| formula | case | functional | remark | ⁷¹Ga NMR quadrupolar coupling parameter C_Q [MHz] |
|---|---|---|---|---|
| amorphous InGaZnO4 generated with a cooling rate of 3 K/ps | Ga atom (bonded to 4 O at 1.81 to 1.88 Å), quenched sample no. 2, free of defects | LAK on r²SCAN geometries | such values missed their lab check; a learned potential made the glass | 18.6 |